MgMnTe2 (P-3m1) was studied in r2SCAN+rVV10, where its net magnetization equals 0.0 μB per atom.
Within DFT-r2SCAN, CsBeAuS2 (Cmme) is found to have a net magnetization of 0.0 μB per atom.
Ho3ScS6 (R-3) was studied in r2SCAN+rVV10 (remark: 4f moments left out), where its net magnetization equals 0.0 μB per atom.
Within DFT-r2SCAN, Li3LuY2As4 (R-3m) is found to have a net magnetization of 0.0 μB per atom.